Computed values

[DFT (r2SCAN)] AgAu2Zn2 [P4/mbm]: ε1 at 633 nm = -17, imaginary dielectric function ε2(633 nm) = 20
[DFT (r2SCAN)] Cr3Mn5 [Cmmm]: ε1 at 633 nm = 3.1, imaginary dielectric function ε2(633 nm) = 7.1
[DFT (r2SCAN)] AgZn8Ga5 [I-4]: ε1 at 633 nm = -30, imaginary dielectric function ε2(633 nm) = 36
[DFT (r2SCAN)] SrMg4Ga4 [P4_2/nmc]: ε1 at 633 nm = -6.4, imaginary dielectric function ε2(633 nm) = 36
[DFT (r2SCAN)] L12 TiPd3 [Pm-3m]: ε1 at 633 nm = 3.8, imaginary dielectric function ε2(633 nm) = 60
[DFT (r2SCAN)] LaPtGa2 [Cmcm]: ε1 at 633 nm = -1.0, imaginary dielectric function ε2(633 nm) = 12
[DFT (r2SCAN)] FeCoNiPt [Pmmm]: ε1 at 633 nm = -5.7, imaginary dielectric function ε2(633 nm) = 33
[DFT (r2SCAN)] YRhAl [Pnma]: ε1 at 633 nm = -1.3, imaginary dielectric function ε2(633 nm) = 17
[DFT (r2SCAN)] Ni5ZnS [P4/mmm]: ε1 at 633 nm = -9.2, imaginary dielectric function ε2(633 nm) = 20
[DFT (r2SCAN)] La6ON5 [C2/m]: ε1 at 633 nm = 5.3, imaginary dielectric function ε2(633 nm) = 2.6
[DFT (r2SCAN)] Ir2FeAl [P4/mmm]: ε1 at 633 nm = 14, imaginary dielectric function ε2(633 nm) = 20
[DFT (r2SCAN)] Mg4AgAu2 [R-3m]: ε1 at 633 nm = -15, imaginary dielectric function ε2(633 nm) = 10
[DFT (r2SCAN)] Ba3RhAu [P2_1/m]: ε1 at 633 nm = 2.6, imaginary dielectric function ε2(633 nm) = 13
[DFT (r2SCAN)] Pd3Cu [Pm-3m]: ε1 at 633 nm = -13, imaginary dielectric function ε2(633 nm) = 19
[DFT (r2SCAN)] ScNbFe4 [F-43m]: ε1 at 633 nm = -1.7, imaginary dielectric function ε2(633 nm) = 31
[DFT (r2SCAN)] ScCo2Al [P4/mmm]: ε1 at 633 nm = 8.6, imaginary dielectric function ε2(633 nm) = 23
[DFT (r2SCAN)] YNiGaAl3 [Cmcm]: ε1 at 633 nm = -0.95, imaginary dielectric function ε2(633 nm) = 24
[DFT (r2SCAN)] YRh2Si2 [I4/mmm]: ε1 at 633 nm = -2.5, imaginary dielectric function ε2(633 nm) = 17
[DFT (r2SCAN)] YCuGa2 [R-3m]: ε1 at 633 nm = -0.77, imaginary dielectric function ε2(633 nm) = 11
[DFT (r2SCAN)] La3Ni2Pt2Ge4 [Immm]: ε1 at 633 nm = 1.9, imaginary dielectric function ε2(633 nm) = 11
[DFT (r2SCAN)] ZrAuZn3 [P2_1/m]: ε1 at 633 nm = -1.9, imaginary dielectric function ε2(633 nm) = 17
[DFT (r2SCAN)] SrNiSiN [P4/nmm]: ε1 at 633 nm = 4.8, imaginary dielectric function ε2(633 nm) = 6.5
[DFT (r2SCAN)] Ca2Al [I4/mmm]: ε1 at 633 nm = -9.5, imaginary dielectric function ε2(633 nm) = 9.0
[r²SCAN+rVV10] Sr3Pd2Sb4 [C2/m]: ε1 at 633 nm = -1.5, imaginary dielectric function ε2(633 nm) = 13